Relaxed structures from a DFT study of a Ge vacancy near the interface of SiO2 on Si0.75Ge0.25(110) strained to Si

They can include metastable forms and reference structures, such as a clean host or a free molecule. Learned potentials proposed many of the starting structures, and made any amorphous part.

A periodic cell (Ge23H6O73Si128, charge -1, net moment 1 μB), relaxed in r2SCAN:
230
Lattice="10.8886 0 0 0 11.5491 0 -0.1192 0.8476 31.2664" pbc="T T T"
Si 1.463 0.302 0.639
Si 7.901 2.137 0.643
Si 1.484 4.077 0.55
Si 7.929 6.057 0.645
Si 2.833 6.02 0.708
Si 1.432 7.879 0.667
Si 2.693 9.86 0.728
Si 6.596 0.189 0.848
Si 2.873 2.179 0.782
Si 8.045 9.911 0.819
Si 6.645 4.11 0.852
Si 6.675 8.014 0.864
Si 10.855 0.27 2.523
Si 9.458 2.171 2.468
Si 10.874 4.09 2.451
Si 9.458 5.995 2.477
Ge 10.871 7.919 2.585
Si 9.5 9.89 2.642
Si 3.947 9.876 2.72
Si 5.315 0.214 2.784
Si 4.009 2.148 2.801
Ge 5.365 4.093 2.83
Si 3.987 6.02 2.755
Ge 5.357 7.966 2.821
Si 8.117 2.156 4.478
Si 1.245 4.123 4.486
Si 8.162 6.01 4.51
Si 1.181 0.228 4.574
Si 6.749 0.247 4.623
Si 1.26 7.905 4.634
Ge 8.146 9.857 4.63
Ge 2.571 2.156 4.661
Si 6.818 4.096 4.681
Si 2.63 6.008 4.662
Si 6.778 7.904 4.708
Ge 2.605 9.867 4.666
Si 10.781 0.19 6.548
Ge 9.406 2.132 6.5
Ge 10.813 4.104 6.471
Si 9.447 6.051 6.488
Si 5.434 0.211 6.573
Ge 4.051 2.163 6.599
Si 5.431 4.111 6.582
Si 4.028 5.997 6.597
Si 5.389 7.916 6.623
Si 10.831 7.931 6.58
Si 9.444 9.815 6.63
Si 4.051 9.854 6.59
Si 1.293 4.059 8.425
Si 2.677 2.176 8.533
Si 8.071 2.171 8.499
Si 6.698 4.092 8.546
Ge 8.079 6.03 8.459
Si 1.32 7.935 8.502
Si 2.713 9.822 8.529
Ge 1.324 11.77 8.477
Si 6.785 11.76 8.497
Ge 2.685 5.974 8.62
Si 8.069 9.791 8.565
Si 6.599 7.894 8.65
Si 4.034 2.11 10.446
Si 9.491 2.179 10.385
Si 0.008 4.068 10.37
Ge 9.552 6.043 10.4
Si 9.517 9.858 10.435
Ge 5.421 11.729 10.445
Si 10.838 11.794 10.441
Ge 5.317 4.108 10.525
Si 0.056 7.983 10.482
Si 4.02 9.794 10.5
Si 5.191 7.77 10.646
Si 3.622 5.819 10.894
Si 1.65 4.338 12.052
Si 2.701 2.23 12.348
Si 8.152 2.209 12.307
Si 1.353 11.842 12.348
Si 6.776 4.096 12.414
Ge 8.134 6.057 12.376
Si 1.423 7.977 12.419
Si 2.709 9.921 12.438
Ge 8.149 9.874 12.381
Si 6.804 11.84 12.395
Si 6.707 7.976 12.46
Ge 3.966 6.182 13.994
Ge 9.665 2.353 14.145
Si 0.24 4.314 14.087
Si 4.094 2.239 14.257
Si 5.384 4.2 14.294
Si 9.597 6.108 14.255
Si 0.035 8.024 14.312
Si 9.52 9.901 14.344
Ge 0.033 11.833 14.325
Si 5.445 11.877 14.306
Si 5.421 8.021 14.426
Si 4.083 9.956 14.384
Si 1.528 4.183 16.064
Si 2.832 6.098 16.127
Si 2.81 2.223 16.21
Ge 8.296 2.306 16.171
Si 6.764 4.159 16.192
Ge 8.134 6.098 16.155
Si 8.128 9.96 16.236
Si 6.848 11.914 16.194
Ge 1.36 8 16.329
Si 1.387 11.899 16.305
Si 6.743 8.069 16.373
Si 2.741 9.97 16.354
Si 0.239 4.249 17.981
Si 9.561 5.985 18.018
Si 9.72 2.384 18.119
Si 4.082 6.044 18.114
Si 9.454 10.018 18.149
Si 4.167 2.239 18.153
Si 5.497 4.169 18.173
Si 10.707 8.018 18.207
Si 0.008 11.863 18.233
Si 5.525 11.864 18.152
Si 5.335 7.992 18.336
Si 4.059 10.04 18.336
H 3.261 2.219 19.342
O 8.684 2.805 19.341
O 8.667 5.551 19.347
O 1.103 4.371 19.405
O 6.434 4.162 19.546
O 3.158 6.018 19.488
O 8.566 10.137 19.548
O 6.477 11.776 19.504
O 0.902 11.637 19.607
O 3.21 10.372 19.735
O 6.105 7.7 19.794
Si 8.01 4.174 19.895
Si 1.965 5.368 20.349
Si 7.453 10.893 20.434
Si 0.341 7.958 20.477
Si 1.833 10.697 20.543
O 1.17 9.278 20.939
O 1.069 6.574 20.95
H 9.93 8.004 21.179
Si 6.117 8.231 21.31
O 6.669 9.753 21.284
O 8.283 4.155 21.47
O 8.104 11.917 21.507
O 2.541 4.533 21.604
O 1.988 11.482 21.945
O 4.639 8.271 21.995
O 6.983 7.252 22.297
O 3.112 2.127 22.577
O 4.97 4.006 22.553
Si 3.371 3.72 22.695
Si 8.734 4.622 22.925
Si 7.712 0.853 22.995
O 6.612 2.028 22.999
O 9.185 6.185 23.014
Si 2.1 1.002 23.146
O 9.978 3.744 23.443
Si 8.098 7.295 23.487
O 0.722 1.713 23.628
Si 6.09 3.433 23.585
Si 4.45 8.37 23.6
O 8.423 8.886 23.678
O 9.042 1.3 23.771
O 7.38 4.388 23.811
O 7.033 11.187 23.786
O 3.203 9.303 23.984
Si 10.223 2.315 24.168
O 2.936 4.094 24.225
O 4.117 6.892 24.202
O 5.818 8.955 24.259
Si 7.231 9.736 24.419
O 2.693 11.805 24.466
H 0.376 9.238 24.794
O 0.788 10.103 24.838
O 5.331 3.292 25.024
O 7.81 6.861 25.047
Si 2.389 10.294 24.973
Si 3.877 3.817 25.525
Si 3.591 6.714 25.729
O 10.129 2.558 25.778
O 1.985 6.974 25.827
O 7.587 9.947 25.983
O 10.269 7.17 26.126
O 9.056 4.894 26.34
O 3.98 5.246 26.29
Si 8.789 6.488 26.287
O 3.227 2.7 26.483
O 2.865 10.043 26.51
H 6.637 12.263 26.514
O 4.348 7.849 26.582
Si 0.793 7.044 26.917
Si 9.455 3.448 26.952
Si 6.755 10.896 27.018
O 5.305 10.257 27.225
Si 4.053 9.271 27.296
O 8.123 2.8 27.624
O 8.11 7.045 27.642
O 1.36 1.313 27.79
Si 2.639 2.288 27.921
O 0.873 5.762 27.87
O 1.005 8.311 27.883
O 10.469 3.592 28.209
O 7.473 10.889 28.465
O 9.857 12.032 28.57
O 2.172 3.636 28.696
O 9.678 9.431 28.714
O 3.74 1.492 28.805
Si 0.791 4.469 28.814
O 7.367 4.95 28.921
O 3.822 8.868 28.853
Si 7.443 3.351 28.993
Si 7.399 6.549 29.001
Si 0.535 12.127 28.968
O 5.918 2.839 29.078
O 5.887 7.135 29.089
Si 0.354 9.183 29.061
O 1.109 10.617 29.127
Si 8.928 10.812 29.114
Si 4.782 2.054 29.907
Si 4.734 7.978 29.865
O 8.29 2.905 30.314
O 8.283 6.977 30.303
O 0.66 1.33 30.397
O 0.55 4.87 30.36
O 0.473 8.504 30.519
O 3.756 6.971 30.678
O 8.851 10.884 30.721
O 5.495 0.888 30.769
O 3.961 3.023 30.908
O 5.485 8.991 30.872
H 3.523 10.726 30.857
H 5.556 5.002 30.997

A periodic cell (Ge23H6O73Si128, charge -1, net moment 1 μB), relaxed in r2SCAN:
230
Lattice="10.8886 0 0 0 11.5491 0 -0.1192 0.8476 31.2664" pbc="T T T"
Si 1.486 0.304 0.648
Si 7.924 2.136 0.648
Si 1.501 4.075 0.565
Si 2.851 6.018 0.699
Si 7.952 6.058 0.658
Si 1.45 7.88 0.666
Si 2.715 9.86 0.733
Si 6.612 0.192 0.848
Si 2.893 2.181 0.794
Si 8.063 9.915 0.82
Si 6.671 4.109 0.851
Si 6.697 8.015 0.868
Si 10.876 0.267 2.528
Si 9.477 2.166 2.477
Si 0.003 4.086 2.471
Si 9.478 5.991 2.49
Ge -0.002 7.92 2.586
Si 9.516 9.892 2.647
Si 4.015 6.018 2.732
Si 3.974 9.873 2.723
Si 5.339 0.213 2.791
Si 4.037 2.148 2.807
Ge 5.392 4.092 2.826
Ge 5.384 7.965 2.824
Si 8.142 2.15 4.489
Si 1.269 4.116 4.507
Si 8.182 6.003 4.524
Si 1.22 0.226 4.569
Si 6.764 0.246 4.638
Si 2.653 6.005 4.625
Si 1.281 7.902 4.631
Ge 8.165 9.86 4.638
Ge 2.599 2.154 4.666
Si 6.836 4.086 4.68
Si 6.802 7.903 4.713
Ge 2.63 9.859 4.665
Si 10.832 0.189 6.54
Ge 9.449 2.116 6.502
Ge 10.848 4.099 6.511
Si 4.053 5.991 6.538
Si 9.479 6.041 6.495
Si 5.439 0.202 6.588
Ge 4.047 2.151 6.626
Si 5.445 4.091 6.575
Si 5.411 7.917 6.621
Si 10.849 7.93 6.578
Si 4.058 9.846 6.602
Si 9.49 9.834 6.621
Si 8.107 2.13 8.489
Si 6.759 4.044 8.503
Si 1.303 4.053 8.501
Ge 2.695 5.986 8.515
Ge 8.107 6.008 8.456
Si 1.315 7.933 8.514
Si 2.717 9.813 8.546
Ge 1.301 11.741 8.522
Si 6.779 11.75 8.518
Si 2.663 2.155 8.568
Si 6.718 7.94 8.591
Si 8.128 9.822 8.55
Si 9.469 2.13 10.416
Si -0.034 4.032 10.434
Ge 9.513 6.012 10.444
Si 4.001 2.151 10.485
Ge 5.402 4.08 10.456
Si 4.008 6.006 10.503
Si 0.033 7.936 10.5
Si 5.377 7.891 10.548
Si 4.024 9.801 10.515
Si 9.451 9.777 10.509
Si 10.788 11.725 10.494
Ge 5.392 11.758 10.472
Si 8.125 2.15 12.347
Si 1.36 4.104 12.326
Si 2.65 2.136 12.402
Si 6.74 4.038 12.428
Ge 8.085 6.001 12.432
Si 1.399 7.868 12.444
Si 1.333 11.744 12.373
Si 6.778 11.776 12.424
Ge 8.028 9.745 12.489
Si 2.688 9.827 12.459
Ge 2.896 5.92 12.622
Si 6.513 7.805 12.629
Si 5.273 4.162 14.237
Si 4.081 2.153 14.276
Ge 9.552 2.243 14.257
Si 0.071 4.178 14.283
Si 9.546 6.065 14.317
Si 0.014 7.971 14.348
Si 5.42 11.781 14.327
Si 9.491 9.838 14.391
Si 4.015 9.882 14.436
Ge 0.002 11.777 14.352
Si 5.054 7.771 14.701
Si 3.171 6.326 15.932
Si 1.72 4.348 15.998
Si 6.683 4.136 16.135
Ge 8.181 2.245 16.236
Si 2.816 2.266 16.23
Ge 8.065 6.073 16.191
Si 6.775 11.848 16.245
Ge 1.425 8.022 16.311
Si 8.081 9.914 16.264
Si 1.363 11.956 16.325
Si 6.673 8.035 16.429
Si 2.709 10.04 16.396
Si 0.327 4.325 17.901
Si 9.583 6.015 17.987
Si 9.766 2.429 18.059
Si 4.122 6.066 18.094
Si 9.454 10.016 18.147
Si 4.165 2.248 18.189
Si 5.513 4.171 18.164
Si 10.752 8.027 18.181
Si 5.486 11.841 18.212
Si -0.01 11.882 18.235
Si 5.342 8.002 18.408
Si 4.021 10.03 18.394
H 3.248 2.252 19.372
O 8.857 2.9 19.358
O 1.04 4.377 19.415
O 8.762 5.612 19.372
O 3.075 6.013 19.37
O 6.535 4.169 19.474
O 6.495 11.768 19.525
O 8.589 10.124 19.564
O 0.866 11.648 19.621
O 3.147 10.334 19.78
Si 8.094 4.227 19.885
O 6.128 7.708 19.85
Si 1.946 5.374 20.32
Si 0.314 7.949 20.471
Si 7.484 10.893 20.451
Si 1.772 10.697 20.571
O 1.086 6.59 20.954
O 1.072 9.298 20.976
H 9.882 7.942 21.13
O 6.706 9.766 21.322
Si 6.138 8.252 21.357
O 8.281 4.206 21.472
O 8.141 11.927 21.511
O 2.58 4.551 21.556
O 4.652 8.312 22.022
O 1.952 11.489 21.966
O 6.984 7.264 22.347
O 3.108 2.14 22.55
O 4.986 4.008 22.529
Si 3.384 3.73 22.664
Si 8.739 4.647 22.933
Si 7.737 0.867 22.996
O 6.64 2.045 22.984
O 9.199 6.207 23.045
Si 2.103 1.022 23.149
O 9.98 3.76 23.444
Si 8.11 7.313 23.522
O 0.738 1.744 23.645
Si 6.103 3.444 23.571
Si 4.461 8.402 23.626
O 8.436 8.904 23.705
O 9.06 1.312 23.783
O 7.384 4.406 23.815
O 7.048 11.208 23.79
O 3.209 9.328 24.007
Si 10.233 2.336 24.176
O 2.949 4.11 24.195
O 4.129 6.918 24.21
O 5.827 8.987 24.291
Si 7.246 9.764 24.437
O 2.716 11.836 24.468
H 0.392 9.284 24.802
O 0.804 10.147 24.875
O 5.333 3.293 25.003
Si 2.407 10.331 24.993
O 7.816 6.878 25.077
Si 3.882 3.826 25.502
Si 3.6 6.724 25.733
O 10.144 2.578 25.785
O 1.993 6.973 25.832
O 7.612 9.987 25.997
O 10.282 7.181 26.138
O 3.992 5.251 26.275
Si 8.804 6.501 26.307
O 9.065 4.907 26.354
H 6.621 0.736 26.537
O 3.227 2.716 26.465
O 2.896 10.081 26.526
O 4.346 7.858 26.596
Si 0.807 7.059 26.926
Si 9.471 3.462 26.962
Si 6.77 10.918 27.037
Si 4.068 9.283 27.311
O 5.336 10.247 27.252
O 8.142 2.808 27.633
O 8.134 7.061 27.663
O 1.38 1.33 27.793
Si 2.657 2.309 27.913
O 0.881 5.791 27.901
O 1.027 8.338 27.875
O 10.487 3.608 28.216
O 7.496 10.921 28.481
O 9.882 12.052 28.581
O 2.193 3.658 28.688
O 9.7 9.451 28.715
O 3.764 1.516 28.793
Si 0.808 4.483 28.825
O 7.398 4.958 28.935
O 3.835 8.876 28.866
Si 7.467 3.358 29.004
Si 7.421 6.557 29.017
Si 0.561 12.144 28.974
O 5.941 2.855 29.092
O 5.907 7.138 29.096
Si 0.376 9.201 29.06
O 1.133 10.633 29.132
Si 8.952 10.832 29.122
Si 4.799 2.067 29.909
Si 4.748 7.976 29.869
O 8.317 2.905 30.32
O 8.307 6.986 30.316
O 0.69 1.344 30.404
O 0.566 4.862 30.376
O 0.496 8.513 30.514
O 3.765 6.961 30.663
O 8.88 10.894 30.73
O 5.506 0.897 30.771
O 3.972 3.031 30.911
O 5.496 8.983 30.886
H 3.542 10.729 30.86
H 5.582 5.002 30.996

A periodic cell (Ge23H6O73Si128), relaxed in r2SCAN:
230
Lattice="10.8886 0 0 0 11.5491 0 -0.1192 0.8476 31.2664" pbc="T T T"
Si 1.509 4.046 0.542
Si 1.496 0.27 0.625
Si 7.932 2.104 0.616
Si 7.959 6.027 0.63
Si 2.862 5.987 0.678
Si 1.466 7.851 0.656
Si 2.73 9.83 0.714
Si 6.625 0.159 0.833
Si 2.903 2.148 0.773
Si 6.677 4.077 0.814
Si 8.068 9.878 0.809
Si 6.702 7.981 0.86
Si 9.495 2.13 2.438
Si 0.009 4.055 2.442
Si -0.001 0.229 2.506
Si 9.492 5.966 2.462
Ge 0.017 7.887 2.578
Si 9.53 9.852 2.633
Si 4.025 5.984 2.716
Si 3.982 9.843 2.709
Si 5.357 0.175 2.781
Si 4.043 2.109 2.792
Ge 5.399 4.056 2.787
Ge 5.391 7.931 2.823
Si 8.167 2.112 4.444
Si 1.267 4.089 4.476
Si 8.203 5.979 4.496
Si 1.204 0.185 4.559
Si 6.8 0.202 4.62
Ge 2.59 2.118 4.643
Si 6.873 4.051 4.615
Si 2.656 5.967 4.606
Si 1.296 7.869 4.628
Ge 8.201 9.799 4.636
Si 6.81 7.866 4.714
Ge 2.636 9.833 4.654
Ge 9.452 2.103 6.473
Si 5.482 4.066 6.487
Ge 10.854 4.086 6.48
Si 4.069 5.941 6.512
Si 9.483 6.032 6.485
Si 10.791 11.682 6.53
Si 5.457 0.186 6.552
Ge 4.071 2.138 6.573
Si 0.047 7.854 6.624
Si 5.401 7.877 6.617
Si 4.077 9.827 6.58
Si 9.487 9.74 6.659
Si 1.357 4.045 8.439
Si 6.74 4.054 8.444
Ge 8.078 6.022 8.435
Si 2.664 2.116 8.493
Si 8.117 2.144 8.462
Si 2.74 9.792 8.524
Ge 1.314 11.721 8.457
Si 6.8 11.751 8.479
Ge 2.965 5.796 8.647
Si 1.482 7.819 8.564
Si 8.041 9.749 8.566
Si 6.54 7.843 8.691
Ge 5.166 4.268 10.224
Si 4.002 2.19 10.398
Si 9.504 2.226 10.369
Si 0.04 4.12 10.378
Ge 9.544 6.066 10.381
Si 0.056 8.001 10.43
Si 9.511 9.874 10.403
Ge 5.421 11.797 10.421
Si 10.827 11.818 10.42
Si 4.01 9.86 10.506
Si 5.084 7.778 10.75
Si 3.023 6.38 12.134
Si 8.06 2.304 12.221
Si 6.63 4.224 12.24
Si 1.552 4.356 12.195
Si 1.322 0.377 12.335
Si 2.697 2.293 12.336
Ge 8.102 6.101 12.346
Si 6.786 0.345 12.369
Si 1.386 8.078 12.379
Ge 8.146 9.929 12.359
Si 2.683 10.027 12.428
Si 6.698 8.035 12.46
Ge 9.536 2.386 14.126
Si 0.123 4.299 14.151
Si 4.066 2.249 14.253
Si 5.415 4.166 14.253
Si 9.541 6.133 14.251
Ge 4.108 6.177 14.269
Si 0.004 8.038 14.306
Si 9.505 9.929 14.328
Ge -0.022 11.889 14.296
Si 5.436 11.905 14.296
Si 5.453 8.118 14.445
Si 4.044 10.003 14.382
Si 1.466 4.178 16.088
Si 2.784 2.243 16.209
Ge 8.253 2.314 16.189
Si 6.752 4.178 16.188
Si 2.729 6.114 16.207
Ge 8.107 6.126 16.163
Si 8.12 9.989 16.231
Si 6.813 11.925 16.202
Ge 1.31 8.047 16.333
Si 2.701 10.01 16.349
Si 1.334 11.939 16.289
Si 6.736 8.101 16.406
Si 0.208 4.261 18.02
Si 9.535 6.001 18.027
Si 9.684 2.4 18.134
Si 4.05 6.059 18.145
Si 4.135 2.25 18.155
Si 5.458 4.182 18.163
Si 10.676 8.036 18.222
Si 9.432 10.038 18.153
Si -0.019 11.884 18.241
Si 5.492 11.874 18.159
Si 5.303 8.014 18.348
Si 4.021 10.057 18.338
H 3.223 2.239 19.339
O 8.634 2.82 19.338
O 8.627 5.57 19.343
O 1.08 4.39 19.432
O 6.398 4.184 19.527
O 3.136 6.031 19.516
O 8.527 10.149 19.534
O 6.447 11.789 19.504
O 0.887 11.659 19.601
O 3.174 10.373 19.731
O 6.077 7.715 19.793
Si 7.97 4.192 19.898
Si 1.944 5.383 20.385
Si 7.425 10.906 20.438
Si 0.312 7.974 20.496
Si 1.807 10.714 20.549
O 1.128 9.303 20.942
O 1.046 6.595 20.967
H 9.891 8.015 21.174
Si 6.102 8.238 21.318
O 6.642 9.764 21.278
O 8.249 4.172 21.466
O 8.089 11.928 21.497
O 2.526 4.547 21.63
O 1.984 11.498 21.94
O 4.626 8.268 22
O 6.985 7.26 22.285
O 3.115 2.136 22.575
O 4.967 4.018 22.558
Si 3.37 3.727 22.711
Si 8.724 4.629 22.922
Si 7.709 0.859 22.994
O 6.616 2.04 22.993
O 9.184 6.19 22.995
Si 2.105 1.012 23.149
O 9.968 3.741 23.417
Si 8.102 7.304 23.478
O 0.725 1.722 23.615
Si 6.09 3.441 23.588
Si 4.448 8.369 23.609
O 8.422 8.896 23.66
O 9.047 1.296 23.758
O 7.377 4.399 23.815
O 7.027 11.192 23.778
O 3.204 9.305 23.992
Si 10.223 2.317 24.153
O 2.938 4.092 24.242
O 4.125 6.888 24.205
O 5.824 8.954 24.251
Si 7.234 9.742 24.413
O 2.696 11.807 24.462
O 0.791 10.116 24.844
H 0.364 9.258 24.886
O 5.336 3.286 25.025
O 7.83 6.869 25.039
Si 2.391 10.299 24.981
Si 3.887 3.812 25.537
Si 3.607 6.707 25.735
O 10.142 2.559 25.761
O 2.001 6.956 25.829
O 7.599 9.949 25.973
O 10.289 7.165 26.125
O 9.07 4.89 26.324
O 4.001 5.242 26.299
Si 8.808 6.486 26.277
O 3.241 2.692 26.49
O 2.873 10.045 26.515
H 6.664 12.266 26.53
O 4.359 7.851 26.58
Si 9.469 3.445 26.936
Si 0.811 7.028 26.92
Si 6.772 10.892 27.018
O 5.316 10.261 27.214
Si 4.067 9.273 27.294
O 8.137 2.79 27.6
O 8.128 7.035 27.632
O 1.374 1.295 27.788
Si 2.651 2.271 27.924
O 0.885 5.751 27.881
O 1.032 8.298 27.882
O 10.479 3.581 28.198
O 7.489 10.86 28.467
O 9.872 12.01 28.567
O 2.182 3.616 28.703
O 9.7 9.407 28.709
O 3.752 1.472 28.807
Si 0.801 4.45 28.813
O 7.39 4.932 28.916
O 3.849 8.868 28.853
Si 7.462 3.332 28.974
Si 7.422 6.532 28.989
Si 0.55 12.107 28.963
O 5.939 2.816 29.067
O 5.913 7.122 29.079
Si 0.375 9.165 29.059
O 1.128 10.599 29.131
Si 8.947 10.786 29.108
Si 4.806 2.032 29.897
Si 4.754 7.957 29.851
O 8.315 2.874 30.289
O 8.31 6.959 30.291
O 0.677 1.308 30.396
O 0.559 4.838 30.365
O 0.493 8.483 30.519
O 3.769 6.937 30.64
O 8.878 10.854 30.718
O 5.518 0.863 30.76
H 3.564 10.696 30.848
O 3.995 3.003 30.906
O 5.495 8.952 30.887
H 5.594 4.977 30.955

A periodic cell (Ge23H6O73Si128), relaxed in r2SCAN:
230
Lattice="10.8886 0 0 0 11.5491 0 -0.1192 0.8476 31.2664" pbc="T T T"
Si 1.499 0.293 0.644
Si 7.937 2.124 0.639
Si 1.512 4.065 0.562
Si 2.861 6.008 0.697
Si 7.964 6.048 0.655
Si 1.463 7.871 0.665
Si 2.728 9.849 0.728
Si 6.626 0.18 0.842
Si 2.904 2.171 0.79
Si 6.686 4.097 0.842
Si 8.075 9.902 0.819
Si 6.71 8.003 0.867
Si 0.003 0.25 2.527
Si 9.493 2.15 2.469
Si 0.018 4.07 2.47
Si 9.494 5.977 2.488
Ge 0.014 7.904 2.588
Si 9.531 9.875 2.646
Si 4.031 6.003 2.73
Si 3.991 9.858 2.717
Si 5.355 0.197 2.787
Si 4.053 2.132 2.802
Ge 5.406 4.076 2.814
Ge 5.398 7.949 2.824
Si 8.158 2.13 4.478
Si 1.289 4.096 4.504
Si 8.198 5.986 4.519
Si 1.24 0.204 4.564
Si 6.782 0.225 4.633
Si 2.67 5.986 4.624
Si 1.301 7.884 4.632
Ge 8.182 9.839 4.636
Ge 2.619 2.132 4.661
Si 6.855 4.067 4.663
Si 6.817 7.885 4.711
Ge 2.65 9.84 4.661
Ge 9.471 2.09 6.486
Ge -0.025 4.077 6.502
Si 4.077 5.968 6.535
Si 9.499 6.022 6.488
Si 10.85 11.713 6.532
Ge 4.07 2.124 6.619
Si 5.465 4.066 6.554
Si -0.018 7.908 6.58
Si 5.429 7.897 6.621
Si 4.074 9.826 6.599
Si 9.51 9.81 6.618
Si 5.467 11.724 6.589
Ge 8.13 5.987 8.448
Si 8.138 2.098 8.473
Si 1.317 4.025 8.492
Si 6.798 4.012 8.463
Ge 2.703 5.958 8.503
Si 1.336 7.912 8.523
Si 2.732 9.795 8.544
Ge 1.311 11.719 8.518
Si 6.811 11.717 8.522
Si 2.678 2.128 8.555
Si 6.74 7.917 8.589
Si 8.167 9.782 8.56
Si 9.478 2.109 10.414
Si -0.02 4.01 10.424
Ge 5.439 4.037 10.398
Ge 9.53 5.991 10.445
Si 4.011 2.125 10.471
Si 4.073 5.973 10.459
Si 0.097 7.876 10.534
Si 5.402 7.885 10.549
Si 9.489 9.732 10.53
Si 4.035 9.784 10.512
Ge 5.409 11.736 10.464
Si 10.794 11.696 10.491
Si 8.13 2.139 12.344
Si 1.349 4.029 12.341
Si 2.646 2.072 12.38
Si 6.751 4.04 12.377
Ge 8.094 6.004 12.428
Si 1.317 11.699 12.375
Si 6.784 11.769 12.42
Si 1.474 7.818 12.516
Ge 8.043 9.736 12.493
Si 2.711 9.805 12.468
Ge 2.959 5.782 12.56
Si 6.522 7.809 12.635
Si 5.182 4.183 14.092
Si 4.051 2.147 14.257
Ge 9.538 2.251 14.262
Si 0.066 4.18 14.297
Si 9.54 6.067 14.322
Si 5.432 11.797 14.324
Si 0.023 7.963 14.37
Si 9.493 9.839 14.397
Si 4.011 9.913 14.449
Ge -0.005 11.78 14.361
Si 5.059 7.809 14.714
Si 1.708 4.368 16.012
Si 3.125 6.373 16.005
Si 6.576 4.226 16.068
Si 2.808 2.287 16.227
Ge 8.111 2.31 16.203
Ge 8.037 6.103 16.184
Si 6.763 11.877 16.248
Ge 1.395 8.062 16.348
Si 8.075 9.941 16.265
Si 1.355 11.977 16.328
Si 6.662 8.07 16.445
Si 2.702 10.065 16.406
Si 0.306 4.353 17.908
Si 9.718 2.47 18.04
Si 9.555 6.035 17.986
Si 5.468 4.204 18.145
Si 4.091 6.103 18.14
Si 4.151 2.266 18.186
Si 10.717 8.046 18.2
Si 9.434 10.039 18.156
Si -0.037 11.91 18.225
Si 5.478 11.864 18.221
Si 5.327 8.033 18.429
Si 4.005 10.061 18.408
H 3.221 2.271 19.357
O 8.844 2.926 19.361
O 6.53 4.192 19.413
O 1.021 4.411 19.415
O 8.748 5.637 19.374
O 3.048 6.055 19.411
O 6.491 11.796 19.525
O 8.573 10.149 19.567
O 0.829 11.693 19.617
O 3.108 10.374 19.769
Si 8.072 4.253 19.884
O 6.124 7.73 19.855
Si 1.915 5.398 20.348
Si 0.276 7.971 20.494
Si 7.471 10.918 20.463
Si 1.735 10.734 20.568
O 1.045 6.611 20.972
O 1.035 9.33 20.956
H 9.843 7.973 21.147
O 6.684 9.789 21.318
Si 6.127 8.271 21.369
O 8.228 4.236 21.468
O 8.131 11.949 21.517
O 2.55 4.563 21.571
O 4.64 8.324 22.024
O 1.925 11.513 21.961
O 6.98 7.283 22.347
O 3.096 2.151 22.55
O 4.967 4.021 22.529
Si 3.366 3.742 22.676
Si 8.712 4.662 22.931
Si 7.724 0.882 23.007
O 6.633 2.064 22.982
O 9.186 6.218 23.036
Si 2.088 1.038 23.154
O 9.95 3.761 23.42
Si 8.107 7.331 23.525
O 0.724 1.763 23.638
Si 6.086 3.458 23.573
Si 4.45 8.412 23.632
O 8.427 8.923 23.701
O 9.049 1.315 23.796
O 7.362 4.427 23.818
O 7.029 11.22 23.788
O 3.2 9.339 24.01
Si 10.219 2.349 24.171
O 2.935 4.117 24.206
O 4.125 6.925 24.211
O 5.821 8.995 24.289
Si 7.236 9.778 24.44
O 2.699 11.842 24.465
H 0.366 9.303 24.915
O 0.794 10.16 24.878
O 5.319 3.296 25.003
Si 2.396 10.338 25
O 7.823 6.895 25.079
Si 3.873 3.833 25.511
Si 3.601 6.73 25.736
O 10.148 2.598 25.778
O 1.995 6.977 25.835
O 7.605 9.999 25.997
O 10.288 7.191 26.144
O 3.993 5.258 26.28
Si 8.809 6.512 26.309
O 9.068 4.918 26.353
O 3.222 2.721 26.473
O 2.892 10.085 26.531
H 6.627 0.748 26.561
O 4.349 7.867 26.595
Si 0.813 7.058 26.933
Si 9.473 3.473 26.959
Si 6.768 10.925 27.047
Si 4.068 9.29 27.314
O 5.331 10.26 27.257
O 8.146 2.812 27.625
O 8.138 7.066 27.666
O 1.382 1.326 27.8
Si 2.657 2.307 27.92
O 0.887 5.789 27.905
O 1.039 8.335 27.884
O 10.488 3.611 28.217
O 7.497 10.907 28.49
O 9.883 12.044 28.584
O 2.193 3.652 28.703
O 9.707 9.442 28.717
O 3.768 1.512 28.796
Si 0.81 4.481 28.828
O 7.407 4.955 28.941
O 3.841 8.876 28.871
Si 7.475 3.355 28.999
Si 7.429 6.555 29.017
Si 0.561 12.138 28.978
O 5.95 2.849 29.093
O 5.916 7.135 29.101
Si 0.382 9.196 29.066
O 1.136 10.629 29.145
Si 8.957 10.821 29.123
Si 4.809 2.06 29.907
Si 4.755 7.973 29.868
O 8.327 2.896 30.314
O 8.318 6.982 30.317
O 0.689 1.337 30.411
O 0.568 4.859 30.382
O 0.5 8.506 30.522
O 3.775 6.954 30.665
O 8.894 10.88 30.734
O 5.515 0.888 30.771
O 3.988 3.023 30.916
O 5.502 8.974 30.895
H 3.56 10.717 30.86
H 5.594 4.995 30.99
